Within r2SCAN+rVV10, TiB(001) with a BaNb4O6(001) overlayer is found to have a work of separation of 3.10 J/m², a shortest distance across of 1.92 Å and a contact potential of -0.159 eV.
a film of FeAl3Si2(110) on rhombohedral Al2O3(0001) was studied in r2SCAN+rVV10 with HSE06 band edges (remark: this method failed a lab check: a barrier's change between two metals on one substrate), where its electron barrier equals 3.67 eV and its hole barrier equals 4.53 eV.
Within DFT (r2SCAN), Zr2MoPd in P4/mmm, tetragonal is found to have a bulk modulus of 151 GPa.
HfB2 on AlAs(110) was studied in r2SCAN with HSE06 band edges (remark: this method failed a lab check: a barrier's change between two contacts on one III–V crystal; this method failed a lab check: a barrier's change between two nitrides or other such compounds on Si or Ge), where its electron barrier equals 0.585 eV and its hole barrier equals 1.41 eV.
Within r2SCAN+rVV10 with HSE06 band edges, TiO2(110) (P4_2/mnm) on top of ScVO4(100) is found to have a valence offset (film less substrate) of 0.680 eV and a conduction offset (film less substrate) of -0.0847 eV.
InGaAs2(100) [zincblende (110)] with a NbB(010) overlayer, lattice match 2 was studied in r2SCAN+rVV10 (remark: this method failed a lab check: work of separation), where its work of separation equals 2.95 J/m².
R32 Ni3S2(01-12) on P42/mnm Bi2MgO6(110) was studied in r2SCAN+rVV10 with HSE06 band edges (remark: this method failed a lab check: a barrier's change between two metals on one substrate), where its electron barrier equals -0.928 eV and its hole barrier equals 2.00 eV.
Within r2SCAN+rVV10, ScNbO4(010) with a Bi2Se3(0001) overlayer is found to have a work of separation of 0.334 J/m², a shortest distance across of 2.99 Å and an interface dipole of -0.242 eV.
Within r2SCAN+rVV10 with HSE06 band edges, a film of Hf3AlN(001) on cubic C(111) (remark: this method failed a lab check: a barrier's change between two metals on one substrate) is found to have an electron barrier of 4.07 eV and a hole barrier of 1.23 eV.
Within r2SCAN+rVV10 with HSE06 band edges, a film of Sn(101) on trigonal La2O3(01-11), lattice match 2 (remark: this method failed a lab check: a barrier's change between two metals on one substrate) is found to have an electron barrier of 1.80 eV and a hole barrier of 3.47 eV.
AgInS2(110) with an orthorhombic SrZrO3(001) overlayer was studied in r2SCAN+rVV10, where its work of separation equals 1.19 J/m², its shortest distance across equals 2.11 Å and its interface dipole equals -1.08 eV.
a MgAl2Se4/GaSe heterobilayer was studied in r2SCAN+rVV10, where its binding energy equals 11.7 meV/Å², its spacing equals 3.56 Å and its interface dipole equals -0.0456 eV.